Simulation summary

BaCu₂Zn₂ (C2/c) | r²SCAN | resistivity–mean free path product along the worst axis: 20.0 ×10⁻¹⁶ Ω m²
AgCl₆CsZn₂ (C2/c) | r2SCAN+rVV10 shifted to the HSE06 gap | index of refraction for c-polarized light (589 nm): 1.74 | refractive index along the b axis at 589 nm: 1.77 | n(589 nm) for E ⊥ bc: 1.78
LaSc2Zn3 (P4/mmm) | r²SCAN | volume: 20.8 Å^3/atom
Cu₁₀Hg₃S₂₀Sn₅Zn₂ (C2) | r²SCAN | volume: 20.7 Å^3/atom
Zr2NiP (P21/m) | r²SCAN | Zr 4d electron count per atom (filled states): 3.1 | centroid of the occupied Zr 4d PDOS (EF = 0): -2.14 eV | Ni 3d electron count per atom (filled states): 8.8 | centroid of the occupied Ni 3d PDOS (EF = 0): -2.38 eV | P 3p electron count per atom (filled states): 3.8 | centroid of the occupied P 3p PDOS (EF = 0): -4.29 eV
Cl₂IIn (P1̄) | r2SCAN+rVV10 | In 5s electron count per atom (filled states): 0.9 | centroid of the occupied In 5s PDOS (E_VBM = 0): -5.82 eV | In 5p electron count per atom (filled states): 1.5 | I 5p electron count per atom (filled states): 5.1 | centroid of the occupied I 5p PDOS (E_VBM = 0): -0.95 eV | Cl 3p electron count per atom (filled states): 5.4
AgBiPdS₃ (P2₁2₁2₁) | r²SCAN | hull distance: 13 meV per atom | cohesive energy (E_coh): 3.38 eV/atom | density: 6.52 g/cm3 | formation energy with SOC: -0.313 eV/atom
C₂HAg₂ClN₂S₂ (P2₁/c) | r2SCAN+rVV10 | formation energy per atom: 0.01 eV/atom